Calculated properties

1. SnS2 (Fd-3m): hybrid DFT (HSE06) calculated band gap E_g 2.0 eV [measured: SnS2 (P-3m1): band gap = 2.1 eV (n-type)]
2. ZrTiN2 (R-3m), compare: mixture: PBEsol against the same mixture PBEsol decomposition energy ΔE_decomp (compound minus competing-phase mixture) 50 meV atom⁻¹
3. Ni2GaGe2Sb (R-3m): DFT (r2SCAN) net magnetic moment μ 0.0 μB/atom
4. YPtP (P-6m2): DFT (r2SCAN) calculated density 9.16 g cm⁻³, formation energy with respect to competing phases -70 meV atom⁻¹, cohesive energy of the solid 5.91 eV/atom, total DOS at the Fermi energy 0.36 per eV per atom